- Fe7Ni5 [P4/mmm]: r2SCAN volume per atom 11.3 Å^3/atom
- cubic cesium tetrathioarsenate [I-43m, cubic]: r²SCAN+rVV10 volume per atom 35.3 Å^3/atom
- Y2RhGa3 [Cm]: r2SCAN volume per atom 19.7 Å^3/atom
- cubic manganese mononitride [F-43m, cubic]: r²SCAN+rVV10 volume per atom 10.8 Å^3/atom